Simulation summary

crystal, space group, functional, result
SiHBr, Pnma, hybrid DFT (HSE06), calculated band-gap energy 3.14 eV
TaBa3As3O, "Pnma, #62", r2SCAN+rVV10, magnetic moment 0.00 μB per atom